Simulation summary

cubic PtPdTiSc (F-43m) / r2SCAN meta-GGA / Sc–Pd nearest-neighbor distance: 2.79 Å / Sc–Pt nearest-neighbor distance: 2.79 Å / Ti–Pd nearest-neighbor distance: 2.79 Å
Li4Ti3V5O16 (P1) / r²SCAN+U / Li–O nearest-neighbor distance: 1.75 Å / V–O nearest-neighbor distance: 1.89 Å / Ti–O nearest-neighbor distance: 1.90 Å
orthorhombic Ag3Pt13 (Amm2) / r2SCAN meta-GGA / NN Ag–Ag separation: 2.74 Å / NN Pt–Pt separation: 2.76 Å
La12ScCo7 (R-3) / r2SCAN meta-GGA / La–Co nearest-neighbor distance: 2.55 Å / Sc–Co nearest-neighbor distance: 2.56 Å
monoclinic CdC4O4·2H2O (P2_1/c) / r²SCAN+rVV10 / H–O nearest-neighbor distance: 0.98 Å / C–O nearest-neighbor distance: 1.25 Å / Cd–O nearest-neighbor distance: 2.22 Å
orthorhombic Pb2CaBaCl8 (Pmmm) / r²SCAN+rVV10 / Ca–Cl nearest-neighbor distance: 2.87 Å / Pb–Cl nearest-neighbor distance: 2.97 Å / Ba–Cl nearest-neighbor distance: 3.09 Å
ScHf2P (Cmcm) / r2SCAN meta-GGA / Hf–P nearest-neighbor distance: 2.65 Å / Sc–P nearest-neighbor distance: 2.76 Å
rhombohedral Al3CrTa2 (R-3m) / r2SCAN meta-GGA / Cr–Al nearest-neighbor distance: 2.52 Å / Ta–Al nearest-neighbor distance: 2.96 Å
La3Si3Cl2 (C2/m) / r²SCAN+rVV10 / NN Si–Si separation: 2.37 Å / La–Cl nearest-neighbor distance: 2.88 Å
trigonal Zn2Pd2LaCa (P-3m1) / r2SCAN meta-GGA / Pd–Zn nearest-neighbor distance: 2.55 Å / Ca–Zn nearest-neighbor distance: 3.14 Å / La–Pd nearest-neighbor distance: 3.19 Å
K2OsNCl5 (Pnma) / r2SCAN meta-GGA / Os–N nearest-neighbor distance: 1.63 Å / Os–Cl nearest-neighbor distance: 2.37 Å / K–Cl nearest-neighbor distance: 3.20 Å
Nb2V4Mo3 (C2/m) / r2SCAN meta-GGA / V–Mo nearest-neighbor distance: 2.65 Å / NN V–V separation: 2.65 Å / Nb–Mo nearest-neighbor distance: 2.68 Å
hexagonal Ga2ZnHf6 (P-62m) / r2SCAN meta-GGA / Hf–Zn nearest-neighbor distance: 2.69 Å / Hf–Ga nearest-neighbor distance: 2.85 Å
monoclinic Pu3Pa2ThP6 (C2/m) / r2SCAN meta-GGA / Pa–P nearest-neighbor distance: 2.81 Å / Pu–P nearest-neighbor distance: 2.82 Å / Th–P nearest-neighbor distance: 2.89 Å
tetragonal GaAu8 (I4/mmm) / r2SCAN meta-GGA / NN Au–Au separation: 2.85 Å / Au–Ga nearest-neighbor distance: 2.88 Å
rhombohedral Sn2Ni3Hf2 (R3m) / r2SCAN meta-GGA / Hf–Ni nearest-neighbor distance: 2.60 Å / Ni–Sn nearest-neighbor distance: 2.64 Å
Rb3Na2I3Cl2 (I4/mmm) / r²SCAN+rVV10 / Na–Cl nearest-neighbor distance: 2.68 Å / Rb–Cl nearest-neighbor distance: 3.18 Å / Rb–I nearest-neighbor distance: 3.56 Å
monoclinic C12H14CoF2N2O8 (C2/m) / r²SCAN+rVV10 / Co–O nearest-neighbor distance: 2.09 Å
orthorhombic Ga3Au2Sr3 (Cmcm) / r2SCAN meta-GGA / NN Ga–Ga separation: 2.45 Å / Au–Ga nearest-neighbor distance: 2.63 Å / Sr–Ga nearest-neighbor distance: 3.24 Å / Sr–Au nearest-neighbor distance: 3.26 Å
monoclinic CeLaLi2Se4 (P2/m) / r²SCAN+rVV10 / Li–Se nearest-neighbor distance: 2.89 Å / Ce–Se nearest-neighbor distance: 2.97 Å / La–Se nearest-neighbor distance: 2.99 Å
monoclinic ZrAg2SeS2 (C2/m) / r2SCAN meta-GGA / Zr–S nearest-neighbor distance: 2.43 Å / Ag–S nearest-neighbor distance: 2.48 Å / Ag–Se nearest-neighbor distance: 2.57 Å
monoclinic lead zirconate titanate 50/50 (Pb2ZrTiO6) (Cm) / r2SCAN meta-GGA / Ti–O nearest-neighbor distance: 1.83 Å / Zr–O nearest-neighbor distance: 2.01 Å / Pb–O nearest-neighbor distance: 2.38 Å
orthorhombic Bi3In (C222) / r²SCAN+rVV10 / In–Bi nearest-neighbor distance: 3.12 Å / NN Bi–Bi separation: 3.25 Å
orthorhombic MoInK2F6 (Pmmn) / r²SCAN+U / Mo–F nearest-neighbor distance: 2.02 Å / In–F nearest-neighbor distance: 2.34 Å / K–F nearest-neighbor distance: 2.64 Å